First-principles data

Task: estimate the r2SCAN molecular dynamics result for the recoil ejection of TiO from the surface of O-modified TiN(100) (N → 2 O, 5.6 per nm²), initially bare (E$_{kick}$ = 13.95 eV away from the surface along its normal, on TiO as a whole incl. bridging ligands, single run, 3 Ti-N, 2 Ti-O and 1 O-Ti anchoring bonds, Ti 1.77 Å below the topmost atom, 0.71 nm² cell, 0 K).
Answer: magnetisation integrated within the TiO group's atomic spheres at t = 8.33 fs 0.00 μ_B, magnetisation integrated within the TiO group's atomic spheres at t = 17.35 fs 0.79 μ_B, magnetisation integrated within the TiO group's atomic spheres at t = 27.28 fs 1.09 μ_B, magnetisation integrated within the TiO group's atomic spheres at t = 38.16 fs 1.23 μ_B, magnetisation integrated within the TiO group's atomic spheres at t = 49.65 fs 1.20 μ_B and magnetisation integrated within the TiO group's atomic spheres at t = 62.89 fs 1.22 μ_B